1. β-Si3N4(10-10) with 0.8 HBr/nm² adsorbed on the bare surface, 1.32 nm² cell: r²SCAN+rVV10 (remark: a rebuilt layer, which a real surface needn't reach; from a provisional projection) average Br–Si ICOHP of added Br bonded to 1 Si -7.04 eV, mean Br-Si bond order (ICOBI) for added Br bonded to 1 Si 0.91